Computed values

LDA predicts that ScCdGa (space group P-6m2, #187) has an energy of formation of -0.46 eV per atom.
PBEsol gives C36H30O6 (space group P-1, #2) (remark: doubtful: it includes the strain energy of another functional's geometry) an energy of formation of -0.10 eV per atom.
PBEsol+DMFT gives Ni2CuSe6 (space group C2/m) (-2% uniaxial strain along [010]) a largest lasting moment of a d shell in the paramagnet of 0.058 μB, a largest instantaneous moment of a d shell of 1.075 μB and a mass enhancement of the quasiparticles of 1.076.
HSE06 predicts that MgCu2TiTe4 (space group I-42m, #121) has a calculated smallest direct gap of 1.508 eV and a hole mass (harmonic mean over directions) of 1.622 m_e.
HSE06 predicts that MgHg2Zn3Te6 (space group P3m1, #156) (-3.6% (10-10) biaxial strain) has a lattice constant c of 21.29 Å, a density of 6.271 g/cm³, a mean distance to the nearest neighbour of 2.672 Å, a shortest distance from Hg to its first shell of neighbours of 2.769 Å, a longest distance from Hg to its first shell of neighbours of 2.777 Å and a strain normal to the (10-10) plane of 3.352 %.
MEAM (force field) predicts that CoMn (space group P3m1, #156) (-2.4% (10-10) biaxial strain) has an energy relative to the unstrained cell of 11.36 meV/atom and a mean in-plane stress, positive in tension of -6.714 GPa.
MACE-MPA-0 (machine-learned potential) predicts that AgCu3In3 (space group I4mm) has a lowest optical phonon at the zone centre (negative if imaginary) of 29.90 cm⁻¹.
PBEsol predicts that Ir2AgCu3Al2 (space group R3m) (+2% biaxial strain in the (0001) plane) has a density of states within about 0.2 eV of the Fermi level of 0.441 states/eV per atom, an energy relative to the unstrained cell of 12.06 meV/atom and a mean in-plane stress, positive in tension of 7.300 GPa.